DFT results

According to r²SCAN+rVV10, orthorhombic ZnGeSe<sub>3</sub> in C222<sub>1</sub> has a magnetization M of 0.00 μB/atom.